Computed values

formula, symmetry, case, theory, average Si–N bond length over 4 bonds to the defect Si [Å], net spin magnetic moment [μB]
wurtzite AlN, P63mc, "Si_Al-Sc_Al associate, C1 geometry, q = +1", DFT (r2SCAN), 1.772, 0